DFT results

formula	space group	case	theory	remark	result
Rh	Fm-3m	free-standing 0.94 nm thick (110) film, 7 atomic layers	RPBE on rescaled r2SCAN geometries	functionals differ widely on its moments	maximum atomic magnetic moment 0.00 μ_B
cubic Ir	Fm-3m	isolated 0.68 nm thick (110) slab, thickness: 5 atomic layers, adsorbate: Cl (ordered, top side only), coverage: 9.5 atoms/nm²	RPBE on rescaled r2SCAN geometries	functionals differ widely on its moments	maximum atomic magnetic moment 0.00 μ_B
hexagonal Ru	P6_3/mmc	freestanding NW (wire axis ∥ [10-10], D = 1.15 nm), periodic cell containing 36 atoms	r2SCAN meta-GGA	magnetic here, unlike the bulk, perhaps spuriously; functionals differ widely on its moments	maximum atomic magnetic moment 1.13 μ_B; lowest signed atom-resolved magnetic moment (positive along the largest moment) -0.32 μ_B; sum of local magnetic moments per 36-atom cell 7.14 μ_B
cubic Co	Fm-3m	isolated 2.2 nm thick (111) slab, 11 monolayers	DFT (PBEsol)	-	maximum atomic magnetic moment 1.70 μ_B; lowest signed atom-resolved magnetic moment (positive along the largest moment) 1.60 μ_B; sum of local magnetic moments per 11-atom cell 17.89 μ_B
NbAs	I41md	free-standing 0.44 nm diameter [100] nanowire, 3 atoms per repeat, as NbAs2	PBEsol on rescaled r2SCAN geometries	-	maximum atomic magnetic moment 0.83 μ_B; lowest signed atom-resolved magnetic moment (positive along the largest moment) -0.06 μ_B; sum of local magnetic moments per 3-atom cell 0.71 μ_B
cubic Mo	Im-3m	isolated 0.47 nm thick (100) slab, 3 monolayers	RPBE on rescaled r2SCAN geometries	-	maximum atomic magnetic moment 0.80 μ_B; lowest signed atom-resolved magnetic moment (positive along the largest moment) -0.18 μ_B; sum of local magnetic moments per 3-atom cell 1.42 μ_B
TaN	P-6m2	free-standing 0.44 nm diameter [0001] nanowire, 4 atoms per repeat, as Ta2N2	r2SCAN meta-GGA	magnetic here, unlike the bulk, perhaps spuriously	maximum atomic magnetic moment 0.58 μ_B; lowest signed atom-resolved magnetic moment (positive along the largest moment) -0.23 μ_B; sum of local magnetic moments per 4-atom cell 0.36 μ_B
cubic Al1 Ru1	Pm-3m	isolated 1.9 nm thick (110) slab, 9 monolayers	r2SCAN meta-GGA	magnetic here, unlike the bulk, perhaps spuriously; functionals differ widely on its moments	maximum atomic magnetic moment 0.34 μ_B; lowest signed atom-resolved magnetic moment (positive along the largest moment) -0.02 μ_B; sum of local magnetic moments per 18-atom cell 0.74 μ_B
TiSi2	Fddd	free-standing 0.47 nm diameter [100] nanowire, with a the shortest axis and c the longest, 6 atoms per repeat, as Ti2Si4	PBEsol on rescaled r2SCAN geometries	partly reconstructed from the ideal cut; another spin state competes	maximum atomic magnetic moment 1.07 μ_B; lowest signed atom-resolved magnetic moment (positive along the largest moment) -0.02 μ_B; sum of local magnetic moments per 6-atom cell 1.54 μ_B
cubic Co1 Si1	P2_13	isolated 0.66 nm thick (100) slab, 12 atomic layers thick, Co/Si termination on both sides, each cut 0.87 Å above the adjacent Co/Si layer, ordered F adsorption on the top side at a coverage of 5.2 atoms/nm²	r2SCAN meta-GGA	magnetic here, unlike the bulk, perhaps spuriously; functionals differ widely on its moments	maximum atomic magnetic moment 0.85 μ_B; lowest signed atom-resolved magnetic moment (positive along the largest moment) -0.69 μ_B; sum of local magnetic moments per 13-atom cell 1.65 μ_B
orthorhombic Si1 Ti1	Pnma	freestanding NW (wire axis ∥ [010], D = 0.45 nm), wire stoichiometry Ti2Si2, 4 atoms in the 1D unit cell	PBEsol on rescaled r2SCAN geometries	a lower magnetic state may have been missed	maximum atomic magnetic moment 1.07 μ_B; lowest signed atom-resolved magnetic moment (positive along the largest moment) 0.00 μ_B; sum of local magnetic moments per 4-atom cell 2.14 μ_B
cubic Co1 Si2	Fm-3m	freestanding NW (wire axis ∥ [110], D = 1.01 nm), wire stoichiometry Co8Si16, 24 atoms in the 1D unit cell	r2SCAN meta-GGA	magnetic here, unlike the bulk, perhaps spuriously; another spin state competes	maximum atomic magnetic moment 0.08 μ_B; lowest signed atom-resolved magnetic moment (positive along the largest moment) -0.02 μ_B; sum of local magnetic moments per 24-atom cell 0.17 μ_B